α-titanium; LDA; mean density of states in a window of roughly ±0.2 eV centred on E_F 1.135 states/eV per atom; mean Fermi speed 2.700 10⁵ m/s
HfTiZn₂ in P4mm, constrained to the HfTiAg₂ lattice; r2SCAN; mean density of states in a window of roughly ±0.2 eV centred on E_F 0.663 states/eV per atom; mean Fermi speed 3.679 10⁵ m/s
B19 WIr, -1.5% equibiaxial strain in (010); r2SCAN+rVV10; mean density of states in a window of roughly ±0.2 eV centred on E_F 0.570 states/eV per atom; mean Fermi speed 6.110 10⁵ m/s; strain energy 17.25 meV per atom; direction-averaged in-plane stress σ_ip (positive for tension) -12.58 GPa
Zr₂TaCN in C2, constrained to the Zr₂VCN lattice; HSE06; mean density of states in a window of roughly ±0.2 eV centred on E_F 0.239 states/eV per atom
tantalum diselenide in R3̄m, +2.25% [11̄00]/[112̄0] shear strain; HSE06+D3(BJ); mean density of states in a window of roughly ±0.2 eV centred on E_F 0.415 states/eV per atom; mean Fermi speed 6.495 10⁵ m/s; strain energy 2.110 meV per atom; shear stress 1.478 GPa
Cs2KAuF6 in Fm-3m, on the lattice of Cs2KCuF6; OFR2 (remark: doubtful: a missing or small moment may come from starting with too little spin, or none); mean density of states in a window of roughly ±0.2 eV centred on E_F 0.978 states/eV per atom
VCu₃ in Fm3̄m; BLYP; mean density of states in a window of roughly ±0.2 eV centred on E_F 0.638 states/eV per atom; mean Fermi speed 2.533 10⁵ m/s
WCo in Pmma, biaxially strained by +1.5% in the (001) plane, cell otherwise fixed; PBEsol; mean density of states in a window of roughly ±0.2 eV centred on E_F 0.901 states/eV per atom; mean Fermi speed 3.597 10⁵ m/s; strain energy 12.33 meV per atom; direction-averaged in-plane stress σ_ip (positive for tension) 10.12 GPa
Cu3Ir4Ge2 in P-3m1; MS-PBEl; mean density of states in a window of roughly ±0.2 eV centred on E_F 0.524 states/eV per atom
SnGe in P-3m1, +0.8% biaxial strain in the (0001) plane; LDA (VWN); mean density of states in a window of roughly ±0.2 eV centred on E_F 0.236 states/eV per atom; mean Fermi speed 4.083 10⁵ m/s
SnCGeSi5 in Pmm2, +2.25% shear strain between [001] and [010]; r2SCAN+D3(BJ); mean density of states in a window of roughly ±0.2 eV centred on E_F 0.060 states/eV per atom
CaZrIr₂ in P4/mmm; HSEsol (remark: doubtful); mean density of states in a window of roughly ±0.2 eV centred on E_F 0.328 states/eV per atom; mean Fermi speed 5.688 10⁵ m/s
Y₂Ag₂Ga in Cmmm, constrained to the Y₂Cu₂Ga lattice; r2SCAN+rVV10; mean density of states in a window of roughly ±0.2 eV centred on E_F 0.532 states/eV per atom
V2WSi2 in P4/mbm; HSE06; mean density of states in a window of roughly ±0.2 eV centred on E_F 0.492 states/eV per atom
MgNbGa2 in P4/mmm; LDA; mean density of states in a window of roughly ±0.2 eV centred on E_F 0.550 states/eV per atom; mean Fermi speed 5.169 10⁵ m/s
Pd₂Cd₅Cu in Cmmm, constrained to the Pd₂Cd₅Au lattice; r2SCAN; mean density of states in a window of roughly ±0.2 eV centred on E_F 0.315 states/eV per atom
In₂Ga₂Sb₃As in P3m1; r2SCAN; mean density of states in a window of roughly ±0.2 eV centred on E_F 0.058 states/eV per atom
Ti₂CuAl₅ in Cmmm; mBEEF; mean density of states in a window of roughly ±0.2 eV centred on E_F 0.324 states/eV per atom
ReNi₂ in Cmcm; r2SCAN; mean density of states in a window of roughly ±0.2 eV centred on E_F 0.678 states/eV per atom
BaY3 in P4/mmm; LAK; mean density of states in a window of roughly ±0.2 eV centred on E_F 1.854 states/eV per atom; mean Fermi speed 2.216 10⁵ m/s
ZrAgGe2 in P4/nmm; OFR2 (remark: doubtful); mean density of states in a window of roughly ±0.2 eV centred on E_F 0.449 states/eV per atom
CaYIr2 in P4/mmm; r2SCAN+rVV10; mean density of states in a window of roughly ±0.2 eV centred on E_F 0.460 states/eV per atom
CaCuIn₂ in Cmcm; vdW-DF-cx; mean density of states in a window of roughly ±0.2 eV centred on E_F 0.300 states/eV per atom
CuSnAsTe in R3m; HSE12s; mean density of states in a window of roughly ±0.2 eV centred on E_F 0.086 states/eV per atom
Y2CdCu in P4/mmm; LDA; mean density of states in a window of roughly ±0.2 eV centred on E_F 0.971 states/eV per atom; mean Fermi speed 2.569 10⁵ m/s
WReS₃Te in P3m1, +1.12% [0001]/[11̄00] shear strain; rVV10; mean density of states in a window of roughly ±0.2 eV centred on E_F 0.395 states/eV per atom; strain energy 0.089 meV per atom; shear stress 0.128 GPa
PdNO2Br6 in Cmmm, at 1.5 GPa; PBEsol; mean density of states in a window of roughly ±0.2 eV centred on E_F 0.784 states/eV per atom
Sc₂VAlN in P4/mmm; MS2; mean density of states in a window of roughly ±0.2 eV centred on E_F 0.586 states/eV per atom; spin polarization ratio near the Fermi energy -12.01 %; maximum site-projected spin moment 1.176 μ_B
Sc2NiGa3 in P3m1; vdW-DF2; mean density of states in a window of roughly ±0.2 eV centred on E_F 0.651 states/eV per atom
MoNiSi₂ in Cm; r2SCAN; mean density of states in a window of roughly ±0.2 eV centred on E_F 0.489 states/eV per atom; mean Fermi speed 2.970 10⁵ m/s; directionally averaged bare plasma frequency 3.178 eV; mean ρ_0 × λ over crystal directions 17.54 10⁻¹⁶ Ω m²
1T-TaS2 in P-3m1, +3.6% uniaxial strain along [11-20]; HSE06+D3(BJ); mean density of states in a window of roughly ±0.2 eV centred on E_F 0.443 states/eV per atom; mean Fermi speed 6.098 10⁵ m/s; strain energy 13.22 meV per atom; longitudinal stress in uniaxial tension (+) or compression (−) 6.117 GPa
VWRhPt in Pmmm, +1.5% [100]/[001] shear strain; LDA; mean density of states in a window of roughly ±0.2 eV centred on E_F 0.565 states/eV per atom; mean Fermi speed 5.700 10⁵ m/s